When Ca2S4Sn [Pbam] is calculated with TASK, the calculated TASK lowest direct band gap minus fundamental band gap is 0.07 eV.